Within HSE06, orthorhombic In<sub>3</sub>AlSbP<sub>2</sub>As (Ima2) (-1% isotropic strain within the (001) plane) is found to have a volume of 26.8 Å³ per atom. tetragonal ZrTiGe<sub>2</sub>Se<sub>2</sub> (P4mm) was studied in revTPSS, where its volume equals 17.9 Å³ per atom. AgMnS2 (P63/mmc) (on the lattice of AgNiS2) was studied in HSE06 (remark: doubtful), where its computed band gap equals 1.31 eV. Within PBEsol, trigonal Ga<sub>6</sub>NP<sub>5</sub> (P3m1) is found to have a formation energy of -0.31 eV per atom.